DFT results

| crystal | space group | case | functional | remark | result |
|---|---|---|---|---|---|
| Si(110) with H termination away from the reaction site | - | reaction SnH4(g) → SnH3* + H* (dissociative adsorption) at two top atoms that surface each other across a trough (bare Si and bare Si), 1.25 nm² cell | RPBE//r²SCAN+rVV10 | not checked against measurements | energy of adsorption before reaction, with negative values for bound states 0.14 eV; reaction energy ΔE, separated reactants → product -2.11 eV |
| tungstenite (tungsten(IV) sulfide) | P6$_{3}$/mmc, #194 | Bi substituting for W (BiW) | HSE06 | not converged with the cell's size; spin-orbit coupling matters here, and is left out; a lower state may be missing; this method missed its lab check | trap level E$_{t}$ − E$_{v}$ (0/−) 0.28 eV; trap depth E$_{c}$ − E$_{t}$ (0/−) 1.31 eV |
| O_i in a-Ga$_{2}$O$_{3}$ | - | at a site where it rests at charge 0 as a peroxide ion, with O bonded to Ga at 1.97 Å, Ga at 1.98 Å, and O bonded to Ga at 1.94 Å, Ga at 1.95 Å | r2SCAN | a learned potential made the glass; not checked against measurements, and a related check on crystals missed; the RPA puts such levels lower in energy; one site in one model | trap depth E$_{c}$ − E$_{t}$ (0/2−) 1.40 eV |
| wurtzite aluminium nitride | - | Si substituting for N (SiN), net spin 3 μB at charge +2 and 2 μB at charge +1 | HSE06 | the spin is unsure; such barriers missed their lab check, and real ones can be far lower | classical barrier for hole capture at charge state +1 (configuration-coordinate diagram) 0.37 eV; E$_{b}$ (Marcus), hole capture, q = +1 0.30 eV |
| gaseous AlCl(SH)⁺ | - | singlet, cation of: chloro(sulfanyl)aluminium | ωB97X-D3(BJ) | - | harmonic wave number ν̃ of vibration 1 of 6 in order of increasing energy 126 cm-1; harmonic wave number ν̃ of vibration 2 of 6 in order of increasing energy 136 cm-1; harmonic wave number ν̃ of vibration 3 of 6 in order of increasing energy 410 cm-1; harmonic wave number ν̃ of vibration 4 of 6 in order of increasing energy 692 cm-1; harmonic wave number ν̃ of vibration 5 of 6 in order of increasing energy 779 cm-1; harmonic wave number ν̃ of vibration 6 of 6 in order of increasing energy 2683 cm-1 |
| CNC(CH2)NC* → CNCNC* + CH2* on Ni(111) | - | - | rev-vdW-DF2 | this method missed its lab check | energy barrier for the surface reaction from the adsorbed initial state 1.84 eV |
| CH$_{2}$CHCCH_ads on ruthenium (10-15) | - | - | rev-vdW-DF2 | - | vibrational zero-point energy change accompanying adsorption 0 eV; adsorbate net charge from Bader charge analysis -0.76 e; adsorption-induced work function shift Δφ for a surface area of 1.35 nm² per adsorbate -0.30 eV; highest harmonic vibrational frequency of the adsorbate 3011 cm-1 |
| amorphous InGaZnO4 (cooled at 270 K/ps) | - | Zn atom (bonded to 4 O; 3.52 Å from the defect) at an O vacancy holding one H (charge +1; as H on metal; the missing O was bonded to 1 In and 3 Zn; nearest metals Zn at 1.9 Å, Zn at 2.3 Å, In at 2.6 Å, Zn at 2.9 Å and Ga at 3.2 Å) | HSE06 on r²SCAN geometries | such values missed their lab check; a learned potential made the glass; includes a lasting rearrangement of the glass | zinc-67 quadrupolar coupling C_Q -9.4 MHz |